| crystal | case | theory | result |
|---|---|---|---|
| one F atom on free-standing pristine graphene | where it lands | r2SCAN+rVV10 | harmonic frequency of the adsorbate's highest mode (frozen substrate) 449 cm^-1; harmonic frequency of the adsorbate's 2nd highest mode (frozen substrate) 231 cm^-1; guest harmonic frequency ω (mode 3 in descending order, sheet held stationary) 226 cm^-1 |
| one Br atom on free-standing graphene with a divacancy rebuilt as three pentagons and three heptagons | at its landing spot on the sheet | r2SCAN+rVV10 | harmonic frequency of the adsorbate's highest mode (frozen substrate) 157 cm^-1 |
| one Se atom on suspended 1H-MoS2 monolayer with a closest-spaced top–bottom pair of S vacancies | at its landing spot on the sheet | r2SCAN+rVV10 | harmonic frequency of the adsorbate's highest mode (frozen substrate) 229 cm^-1; harmonic frequency of the adsorbate's 2nd highest mode (frozen substrate) 200 cm^-1; guest harmonic frequency ω (mode 3 in descending order, sheet held stationary) 199 cm^-1 |
| one Se atom on free-standing graphene with a divacancy whose 4 rim atoms each carry one H | where it lands | r2SCAN+rVV10 | harmonic frequency of the adsorbate's highest mode (frozen substrate) 226 cm^-1; harmonic frequency of the adsorbate's 2nd highest mode (frozen substrate) 113 cm^-1; guest harmonic frequency ω (mode 3 in descending order, sheet held stationary) 106 cm^-1 |